DFT results

N diffusion along the coincidence interface of Ru(0001) with Al-terminated α-Al2O3(0001) (surface cell ratio 3:1, misorientation 30°, ε1 = -1.6% and ε2 = -1.6% in Al2O3) was studied in PBEsol (remark: the same calculation in r2SCAN missed its lab check; an idealized interface; some host atoms leave their sites in the lowest form; the cell's two interfaces act on each other across the thin layer), where its energy penalty for interstitial occupancy by N relative to its most stable state there equals 0.00 eV.